First-principles data

Calculations on Si substituting for Ga (SiGa) in luzonite-type Ga3InAs4 with DFT-HSE06 (remark: further charges may be stable) yield a transition level above valence band (+1/0) of 1.00 eV and a transition level below conduction band (+1/0) of 0.00 eV.

With DFT-HSE06, we obtain for F substituting for O (FO) in Ca4AsPO (I4mm) a transition level above valence band (+1/0) of 2.03 eV and a transition level below conduction band (+1/0) of 0.00 eV.

Calculations on F substituting for O (FO) in Mo4BiCs5O16 (C2/c) (8f site at (0.2, 0.44, 0.49)) with r²SCAN with HSE06 band edges yield a transition level above valence band (+1/0) of 3.56 eV, a transition level below conduction band (+1/0) of 1.31 eV, a transition level above valence band (0/-1) of 4.35 eV and a transition level below conduction band (0/-1) of 0.52 eV.

Calculations on N substituting for S (NS) in sulvanite NbCu3S4 with DFT-HSE06 yield a transition level above valence band (0/-1) of 0.72 eV and a transition level below conduction band (0/-1) of 1.91 eV.

With DFT-HSE06, we obtain for Al substituting for Zr (AlZr) in SrZrP2O8 (P-1) (remark: further charges may be stable) a transition level above valence band (0/-1) of 0.94 eV and a transition level below conduction band (0/-1) of 5.15 eV.

Calculations on the O self-interstitial (O_i) in Zr3SiO8 (I-42m) with r²SCAN with HSE06 band edges yield a transition level above valence band (+2/+1) of 0.45 eV, a transition level below conduction band (+2/+1) of 5.20 eV, a transition level above valence band (+1/0) of 1.20 eV, a transition level below conduction band (+1/0) of 4.46 eV, a transition level above valence band (0/-2) of 2.41 eV and a transition level below conduction band (0/-2) of 3.25 eV.

Calculations on F substituting for S (FS) in Cu2Ba3Cs2Sb2S10 (C2/m) (8j site at (0.17, 0.26, 0.23)) with r²SCAN+rVV10 with HSE06 band edges yield a transition level above valence band (+1/-1) of 0.86 eV, a transition level below conduction band (+1/-1) of 1.55 eV, a transition level above valence band (-1/-2) of 1.58 eV, a transition level below conduction band (-1/-2) of 0.83 eV, a transition level above valence band (-2/-3) of 1.73 eV and a transition level below conduction band (-2/-3) of 0.68 eV.

Calculations on an As interstitial defect (As_i) in ferroelectric TaLiO3 (R3c) with r²SCAN with HSE06 band edges yield a transition level above valence band (+5/+3) of 2.62 eV, a transition level below conduction band (+5/+3) of 2.77 eV, a transition level above valence band (+3/-1) of 4.28 eV, a transition level below conduction band (+3/-1) of 1.10 eV, a transition level above valence band (-1/-3) of 4.43 eV and a transition level below conduction band (-1/-3) of 0.96 eV.

With DFT-r2SCAN, we obtain for a defect pair of a Mg monovacancy and Li substituting for Mg (VMg–LiMg) in MgO (Fm-3m) a transition level above valence band (0/-1) of 0.24 eV, a transition level above valence band (-1/-2) of 0.70 eV and a transition level above valence band (-2/-3) of 1.21 eV.

With DFT-r2SCAN, we obtain for a defect pair of a Cu interstitial defect and S substituting for O (Cu_i–S_O) in monoclinic HfO2 (P2_1/c) (remark: a level of S_O–Cu_i may be missing) a transition level above valence band (+4/+2) of 0.70 eV, a transition level above valence band (+2/+1) of 1.46 eV and a transition level above valence band (+1/-1) of 3.95 eV.

Calculations on a defect pair of a Sb monovacancy and Zn substituting for Ga (VSb–ZnGa) in zinc-blende GaSb with DFT-r2SCAN yield a transition level above valence band (+2/0) of -0.13 eV.

With DFT-HSE06, we obtain for a H interstitial defect (H_i) in HgP2 (P4_32_12) a transition level above valence band (+1/-1) of 1.24 eV and a transition level below conduction band (+1/-1) of 0.58 eV.

With DFT-HSE06, we obtain for Y on Na's site in NaYRuH6 (F-43m) a transition level above valence band (+2/+1) of 3.44 eV and a transition level below conduction band (+2/+1) of 0.50 eV.

Calculations on O on Sb's site in InAlSb2 (P-4m2) with r²SCAN+rVV10 with HSE06 band edges yield a transition level above valence band (+1/-1) of 0.26 eV and a transition level below conduction band (+1/-1) of 1.00 eV.

With r²SCAN with HSE06 band edges, we obtain for Mg substituting for In (MgIn) in GaIn3O6 (R-3) (remark: further charges may be stable) a transition level above valence band (0/-1) of 1.05 eV and a transition level below conduction band (0/-1) of 1.95 eV.

Calculations on an O monovacancy (VO) in Ga2BaGe2O8 (P2_1/c) (at (0.01, 0.08, 0.3) on a 4e lattice site) with DD-RSH-CAM (remark: further charges may be stable) yield a transition level above valence band (+2/0) of 4.05 eV and a transition level below conduction band (+2/0) of 3.76 eV.